Computed values

| Formula | Space group | System | Method | Disordering temperature from a cluster expansion fitted to a machine-learning potential [K] | Temperature at which the structure becomes fully disordered in a cluster expansion trained on machine-learning potential energies [K] | Anti-site defect concentration at T = 1000 K (MLIP-trained CE) [%] | Ordering energy from an MLIP-based cluster expansion [meV/atom] |
|---|---|---|---|---|---|---|---|
| Ga2GeTe | I-42d | pair: Ge Te | PET-MAD, in a cluster expansion on structures that the potential relaxed and DFT didn't | 930 | 940 | 50 | 59 |
| ZrTa2C3 | P-3m1 | pair: Ta Zr | PET-MAD, in a cluster expansion on structures that the potential relaxed and DFT didn't | 480 | 500 | 66.7 | 15 |
| Nd2SnTe | I41/amd | pair: Sn Te | PET-OMat, in a cluster expansion on structures that the potential relaxed and DFT didn't | 660 | 680 | 50 | 30 |
| ZnBeTe$_2$ | I$\bar{4}$2d, no. 122 | pair: Be Zn | PET-MAD, in a cluster expansion on structures that the potential relaxed and DFT didn't | 310 | 320 | 50 | 11 |